DFT results

[r2SCAN] BaMgTe2 in R-3m: mean electron mass = 0.40 m_e
[SG4] CdSiF6 in No. 148: hole mass (harmonic mean over directions) = 3.036 m_e, shear modulus (Hill average) = 20.83 GPa, Young's modulus (Hill average) = 46.39 GPa, elastic constant C11 = 42.87 GPa, elastic constant C12 = -8.00 GPa
[DD-RSH-CAM] CsYSnCl6 in No. 149, -1.5% biaxial strain in the (0001) plane: computed smallest direct gap = 6.577 eV
[HSE06] MgVO3 in No. 63, -3% uniaxial strain along [001]: lattice constant a = 5.259 Å, lattice constant b = 10.21 Å, lattice constant c = 5.061 Å, density = 3.014 g/cm³, mean distance to the nearest neighbour = 1.812 Å, shortest distance from V to its first shell of neighbours = 1.638 Å